interface between Re3Ti and Al2O3 by r²SCAN (remark: a learned potential made the glass) => work function of the parted electrode 3.738 eV, unrelaxed work of separation 2.873 J/m²
interface between crystalline TiN and HfO2, with 7 O/nm² at the interface by r²SCAN (remark: a learned potential made the glass) => work function of the parted electrode 6.423 eV
interface between crystalline Ta3Ir and Al2O3, with 2 O/nm² at the interface by r²SCAN (remark: a learned potential made the glass) => work function of the parted electrode 4.643 eV, unrelaxed work of separation 2.538 J/m²
interface between crystalline Nb3HfN4 and ZrO2 by r²SCAN (remark: a learned potential made the glass) => work function of the parted electrode 2.870 eV, unrelaxed work of separation 2.453 J/m²